iodine trifluoride (IF3) in No. 36 was studied in rev-vdW-DF2, where its distance from F to its farthest first-shell neighbor equals 2.266 Å. Within DFT (PBE), MoSnO4F2 in No. 47 (pressurized to 4 GPa) is found to have a distance from F to its farthest first-shell neighbor of 2.045 Å and a ΔV/V of -2.832 %. Within rev-vdW-DF2, germanium difluoride (GeF2) in No. 19 (+4.5% uniaxial deformation along [001]) is found to have a distance from F to its farthest first-shell neighbor of 1.920 Å and a mean transverse strain ε_trans of -0.851 %. Within DFT-LDA, FeLiF3 in No. 36 (biaxially strained by -1.2% in the (001) plane) is found to have a distance from F to its farthest first-shell neighbor of 2.076 Å and a (001) out-of-plane strain of 1.018 %. Within r2SCAN+D3(BJ), PHF2 in No. 19 (biaxially strained by +2% in the (001) plane) is found to have a distance from F to its farthest first-shell neighbor of 1.610 Å and a (001) out-of-plane strain of -0.350 %. Within DFT (PBE), PdCoF4 in No. 65 (biaxially strained by +0.5% in the (001) plane) is found to have a distance from F to its farthest first-shell neighbor of 2.230 Å and a (001) out-of-plane strain of 0.110 %. Within DFT (PBEsol), ZnCdF4 in No. 65 (pressurized to 6 GPa) is found to have a distance from F to its farthest first-shell neighbor of 2.190 Å and a ΔV/V of -5.221 %. Within DFT (PBEsol), Cd3F2Br2Cl2 in Fmmm (-1% uniaxial strain along [010]) is found to have a distance from F to its farthest first-shell neighbor of 2.118 Å and a mean transverse strain ε_trans of 0.257 %.